Calculated properties

Crystal & Method & Magnetic moment [μB per atom] \\
\hline
γ′-TiCo3 & PBEsol & 0.60 \\